Calculated properties

* As dangling bond (backed by one As, one Ga and one In) with added Cl near the interface of Al2O3 on As-terminated In0.5Ga0.5As(001), top interface Al2O3/In0.5Ga0.5As(001) with As termination, no. 1, 0.9 Å on the In0.5Ga0.5As side: hybrid DFT (HSE06) (remark: one site in one model; shallow levels aren't counted; a lower structure may be missing; the passivant doesn't stay bonded at the defect; the defect moves or rebonds away from this site) preferred charge state in the p-type limit (Fermi level at the In0.5Ga0.5As VBM) -1 e, stable charge state for the Fermi level at the In0.5Ga0.5As conduction band minimum -2 e